{"compound": "NpF4", "space_group": "I422", "method": "r²SCAN", "crystallographic density D_x [g cm⁻³]": 7.51, "energy of cohesion [eV atom⁻¹]": 5.56, "experimental value": "NpF4 (monoclinic, ZrF4 type, C2/c): density = 6.8 g/cm³"}
{"compound": "Rb2TcBr6", "space_group": "Fm-3m", "method": "r2SCAN+rVV10", "crystallographic density D_x [g cm⁻³]": 4.41, "E_hull (compound itself excluded from the hull) [meV per atom]": -117, "energy of cohesion [eV atom⁻¹]": 3.22}
{"compound": "Ba3MnFeO5(OH)2", "space_group": "P1", "method": "r2SCAN+rVV10", "crystallographic density D_x [g cm⁻³]": 5.81, "E_hull (compound itself excluded from the hull) [meV per atom]": 7, "energy of cohesion [eV atom⁻¹]": 5.15, "density of states at the Fermi energy [per eV per atom]": 0.10}
{"compound": "Cs3Fe2Cl9", "space_group": "P-3m1", "method": "r2SCAN+rVV10", "crystallographic density D_x [g cm⁻³]": 3.62, "E_hull (compound itself excluded from the hull) [meV per atom]": 27, "energy of cohesion [eV atom⁻¹]": 3.47}